- Zr2Ir2NiCuAl2 (P-4m2, #115), neutral iridium antisite on the aluminum site, 32-atom supercell, elemental reference states: DFT (PBEsol) energy of formation 1.39 eV